Calculated properties

Crystal, Symmetry, System, measured, Theory, Result
Sr₂(C₂O₄)(O₂), "Cmmm, orthorhombic", -, -, DD-RSH-CAM with spin-orbit coupling, calculated band gap 6.33 eV
monoclinic Y2O3, C2/m, no spin, Y2O3 (Ia-3): formation enthalpy -3.9 eV/atom (298 K), r²SCAN+U, energy of formation -3.93 eV/atom